crystal, space group, functional, "near-Fermi-level density of states (DOS, window half-width ≈ 0.2 eV) [states/eV per atom]", spin polarization near the Fermi level [%], largest local magnetic moment (spin contribution) [Bohr magnetons]
Rh3Co4Ru, Cm, PBEsol, 1.471, -5.10, 1.375